amorphous InGaZnO4 (cooled at 270 K/ps), Ga atom (bonded to 4 O; 3.47 Å from the defect) at an O vacancy holding one H (charge +1; as H on metal; the missing O was bonded to 1 In, 1 Ga and 2 Zn; nearest metals Ga at 1.9 Å, Zn at 2.0 Å, In at 2.1 Å, Zn at 2.6 Å and Ga at 3.5 Å); LAK on r2SCAN geometries (remark: such values missed their lab check; a learned potential made the glass); ⁷¹Ga quadrupolar coupling constant C_Q: 19.2 MHz